Calculated properties

N₃Y₂Zr₂ (No. 8) by DFT (r2SCAN) → bulk modulus 160 GPa
Hf₁₅O₃₂Tc (No. 1) by DFT (r2SCAN) → bulk modulus 218 GPa
Y4C7 (P21/c) by DFT (r2SCAN) → bulk modulus 118 GPa
ordered ZnTe₀.₈Se₀.₂ (No. 156) by r2SCAN+rVV10 → bulk modulus 54 GPa
Zr4BN2 (C2/m) by DFT (r2SCAN) → bulk modulus 171 GPa
Al₂₀Gd₁₁O₄₈Sc (No. 22) by DFT (r2SCAN) → bulk modulus 185 GPa
Mg4RhAg3 (P4/mmm) by DFT (r2SCAN) → bulk modulus 81 GPa
keithconnite (Pd₂₀Te₇) by DFT (r2SCAN) → bulk modulus 124 GPa
Al₄LiRu₃ (No. 47) by DFT (LDA) → bulk modulus 176 GPa
Cd₂Co₂In₃Zr₄ (No. 55) by DFT (r2SCAN) → bulk modulus 97 GPa
Hf₃P₂ (No. 62) by DFT (r2SCAN) → bulk modulus 159 GPa
Ag2CdZn (P4/mmm) by DFT (r2SCAN) → bulk modulus 96 GPa